| crystal | space group | functional | minimum distance from Sb to its nearest neighbors [Å] | d_max from Sb to its first coordination shell [Å] |
|---|---|---|---|---|
| InGa₄AlSb₆ | #8 | r²SCAN | 2.643 | 2.814 |
| ordered Si₂.₅Ge₀.₅Sb₄ | #6 | GGA-PBEsol | 2.598 | 2.733 |
| OsCoSb4 | P2/m | LDA | 2.492 | 2.899 |
| SbPO₅ | #15 | LDA | 1.917 | 2.000 |